Computed values

Hf3Co8Pd (R3m, No. 160) by r2SCAN -> net magnetic moment 0.87 μB per atom
Y6AuTe2 (P-62m, No. 189) by r2SCAN+rVV10 -> net magnetic moment 0.08 μB per atom
Ni2MnS4 (Imma) by r2SCAN -> net magnetic moment 0.43 μB per atom
CsTlPu2Cl8 (P2/m, No. 10) by r2SCAN+U -> net magnetic moment 0.00 μB per atom
CsLiTcI6 (P312) by r2SCAN+rVV10 -> net magnetic moment 0.00 μB per atom
PbMn2SnO6 (R3, No. 146) by r2SCAN+U -> net magnetic moment 0.80 μB per atom
CsCuMgF6 (Imma, No. 74) by r2SCAN -> net magnetic moment 0.00 μB per atom
KCr3Te3 (P63/m) by r2SCAN -> net magnetic moment 0.00 μB per atom
SrCuTeO5 (C2/c) by r2SCAN+U -> net magnetic moment 0.00 μB per atom
ZnCo4S8 (F-43m) by r2SCAN -> net magnetic moment 0.00 μB per atom
RbTcO3 (P-1) by r2SCAN -> net magnetic moment 0.00 μB per atom
Ti2NiSb2 (P6_3/mmc, No. 194) by r2SCAN -> net magnetic moment 0.00 μB per atom